DFT results

CdHgSTe [Pmm2, orthorhombic] by PBE+D4 → lowest q = 0 optical phonon frequency ν_opt (minus sign if imaginary) 23.63 1/cm
calcium iron fluoride Ca3FeF8 [Cmcm, orthorhombic] by r2SCAN → largest single-site spin moment (m_max) 3.720 μB
tungsten molybdenum oxide WMoO6 [Imma, orthorhombic], +3% biaxial strain in the (001) plane, other dimensions held by PET-MAD-S 1.6 (machine-learned potential) → strain energy E_s 33.46 meV per atom, average in-plane stress (σ_xx + σ_yy)/2 (tensile > 0) 12.21 GPa
PbGe2C [P3m1, trigonal] by rev-vdW-DF2 → DOS within ~0.2 eV of E_F 0.485 states/eV per atom, mean Fermi velocity ⟨v_F⟩ 6.843 10⁵ m/s
barium titanium lead oxide Ba2TiPbO6 [P4mm, tetragonal] by PBE (remark: doubtful) → directionally averaged hole effective mass (harmonic mean) 1.262 mₑ
In2Sb2Se3Te3 [Imm2, orthorhombic] by LDA → average volume per atom 27 Å³ per atom
CdMgHg2STe3 [Amm2, orthorhombic] by PET-OMat-S (machine-learned potential) → transverse sound velocity v_t of the polycrystalline aggregate 1.507 km/s, θ_D from elastic constants 156.5 K
cadmium titanium tin oxide CdTi2SnO6 [R3, rhombohedral] by HSEsol → calculated lowest direct bandgap 2.839 eV